Computed values

When the recoil ejection of WF from the surface of initially bare W(110), then modified (added F: 4.7 per nm²) (kick along the outward normal to the group WF as a whole with ligands that it shared with its neighbours, which has 10 W-W, 1 W-F and 1 F-W bonds to the surface and whose W lies 1.52 Å below the highest atom, 0.85 nm² cell at 0 K, one trajectory after a recoil of 11.75 eV) is calculated with r2SCAN molecular dynamics, the restoring force on the WF group at t = 16.11 fs is 3.91 eV/Å, the restoring force on the WF group at t = 33.52 fs is 4.19 eV/Å, the restoring force on the WF group at t = 51.32 fs is 3.54 eV/Å, the restoring force on the WF group at t = 74.58 fs is 3.45 eV/Å, the restoring force on the WF group at t = 98.11 fs is 2.85 eV/Å and the restoring force on the WF group at t = 132.54 fs is 2.18 eV/Å.

We ran harmonic transition-state theory on r2SCAN+rVV10//rev-vdW-DF2 on the reaction ScI3* + SiH3* → ScI2* + SiH3I* on Sc/Si-terminated ScSi(010) (axes c < a < b) (remark: the same calculation in rev-vdW-DF2 missed its lab check on barriers; the barrier may be too low, as DFT didn't follow the whole path; the path's real top is probably higher; only an estimate, as no saddle converged) and found that its log10 k_fwd (s⁻¹ per site, unit coverages) at 200 °C is -3.6, its log10 k_fwd (s⁻¹ per site, unit coverages) at 300 °C is -0.7 and its log10 k_fwd (s⁻¹ per site, unit coverages) at 400 °C is 1.4.